{"compound": "rutile-type IrO2", "system": "(110) surface plane, film thickness 12.8 Å", "method": "r2SCAN", "electron work function [eV]": 6.04}
{"compound": "Cr2In", "space_group": "I4/mmm", "system": "(110) surface, 4.3 Å film", "method": "PBEsol", "electron work function [eV]": 4.77}